[HSE06 ΔSCF on r2SCAN+rVV10 geometries] hydroxylated bixbyite Y2O3(111), with 3.1 bridging OH per nm², surface Y atom (bonded to 5 O, and to 2 O of the adsorbate; 1.4 Å below the adsorbate-free surface's top heavy atom) beside reacted acetylacetone (enol) (split into C5H7O2 (on Y) and H (on O)), coverage 0.52 per nm² (remark: its lab check passed, but had no case like this; other products may be lower; less sure for a transition metal in a compound): ΔE_B(Y 3d5/2) relative to the substrate line = 0.70 eV